Compound & System & Functional & Remark & Result \\
\hline
O vacancy in the near-interface region of amorphous HfO$_{2}$ on a single WSe$_{2}$ layer & 2.0 Å into the amorphous HfO2 from interface 1, total charge +2, reaction: H in the O vacancy + H on a nearby anion → the vacancy + H2 & r²SCAN+rVV10 + transition-state theory with a kT/h prefactor & one path at one site in one model; the reactants have a lower arrangement; not checked against measurements & log10(k$_{f}$/s⁻¹) with zero-point energy correction at 125 °C 2.8; log10(k$_{f}$/s⁻¹) with zero-point energy correction at 400 °C 7.2 \\
a single Ru adatom at an A step (with a square microfacet) of Rh(111) & - & transition-state theory on PBEsol & the same calculation in r2SCAN+rVV10 missed its lab check on barriers; functionals disagree on its spin & k$_{edge}$ per path for hopping along the step foot (T = 25 °C) 0.0068 s⁻¹; k$_{edge}$ per path for hopping along the step foot (T = 100 °C) 6.8 s⁻¹; k$_{edge}$ per path for hopping along the step foot (T = 250 °C) 18000 s⁻¹; k$_{edge}$ per path for hopping along the step foot (T = 400 °C) 1.4e+06 s⁻¹ \\
gas-phase reaction GeH2(C2H4) → GeH2 + C2H4 & - & a collision-limit estimate on ωB97M(2)//PBE0-D3(BJ) & not checked against measurements & log10 k$_{∞}$ (s⁻¹), upper bound, 200 °C 9.2; log10 k$_{∞}$ (s⁻¹), upper bound, 300 °C 10.5; log10 k$_{∞}$ (s⁻¹), upper bound, 400 °C 11.4 \\
excess oxygen atom in a-MoN & in one cell, at the highest saddle of the easiest endless path, with nearby atoms Mo 1.99, Mo 2.11, Mo 2.12, Mo 2.17 Å away, without zero-point energy & PBEsol on rescaled r²SCAN geometries & not checked against measurements; an unconverged hop may be higher; for H in metallic glasses such barriers are mostly above the measured ones; a learned potential made the glass & activation energy for permeation per atom relative to triplet O$_{2}$ gas -0.67 eV \\
Mo((CH3)3CN)2(NH) adsorbed on Mo/N-terminated β-Mo2N(001) & - & optB88-vdW//rev-vdW-DF2 & the same calculation in rev-vdW-DF2 missed its lab check & formation energy referenced to solid Mo and gas-phase CH$_{4}$, NH$_{3}$ and H$_{2}$ 2.42 eV \\
anatase TiO2 & (001) film clamped to the lattice of CaRuO3, space group I41/amd, the ideal anatase cell's axes a ≤ b, single domain at 0 K and fixed strain & GGA-PBEsol & the same calculation in r2SCAN+rVV10 missed its lab check & average static dielectric constant 66.7; static out-of-plane permittivity 29.1; static dielectric tensor component ε$_{aa}$ 85.5; static permittivity in the b direction 85.5; static relative permittivity along the c axis 29.1 \\
polar orthorhombic Hf$_{0.5}$Zr$_{0.5}$O$_{2}$ (space group Pca2_1) with 12.5% of the cations replaced by Gd and 12.5% by Nb & fully relaxed Hf$_{12}$Zr$_{12}$Gd$_{4}$Nb$_{4}$O$_{64}$ supercell, one special quasi-random structure & r²SCAN+rVV10 & - & mean Z* of Gd 4.06 e; mean Z* of Hf 5.29 e; mean Z* of Zr 5.39 e; mean Z* of Nb 6.24 e; mean Z* of O -2.65 e \\
gaseous Ta(NEtMe)3⁻ & doublet, anion of: tris(ethylmethylamido)tantalum & ωB97M-V//ωB97X-D3(BJ) & the ion is at best metastable & electronic energy of the quartet relative to the doublet 0.41 eV \\
hydroxylated monoclinic HfO$_{2}$(-111) with 2.3×10¹⁴ cm⁻² terminal and 2.3×10¹⁴ cm⁻² bridging OH groups & reaction O-Hf(NMe2)3* → O-Hf(NMe2)(NMeCH2)* + HNMe2 (hydrogen transfer between ligands; following O-H* + Hf(NMe2)4 → O-Hf(NMe2)3* + HNMe2; the grafted Hf is bonded to two O of the surface), lateral cell area of 1.31 nm² & rev-vdW-DF2//r²SCAN+rVV10 & not checked against measurements & forward activation energy 1.55 eV; reverse activation barrier measured from the adsorbed final state 0.51 eV; overall kinetic barrier for reaction and desorption (largest cumulative climb between any state and a later one) 2.23 eV \\
pristine (111) facet of Cu & ordered monolayer of the alcohol C8H18O (R-OH → RO* + ½ H2, R = octyl) & BEEF-vdW on rev-vdW-DF2 geometries & not checked against measurements; a small difference, which magnifies errors & differential reaction energy per molecule from 3.64 to 4.55 molecules/nm² (negative = favorable) 0.2 eV; differential reaction energy per molecule from 4.55 to 5.21 molecules/nm² (negative = favorable) -0.1 eV \\
the reaction Ti(N(CH3)2)2Cl2(g) + 11/3 [Al(CH3)2Cl]2(g) + 9/2 H2(g) → Al3Ti(s) + 11/3 Al(CH3)Cl2(g) + 2/3 AlCl3(g) + 2 CH3NCH2(g) + 11 CH4(g) & - & CCSD(T) with measured sublimation enthalpies and rev-vdW-DF2's formation energy of the solid & - & Δ$_{r}$H(298 K) 0.98 eV \\
gas-phase ion-pair formation e⁻ + PMe2(NHtBu) → PMe2⁻ + NHtBu⁺ (rearranged) + e⁻ & - & r²SCAN-D4//ωB97X-D3(BJ) & not checked against measurements & thermochemical threshold at 0 K 7.50 eV \\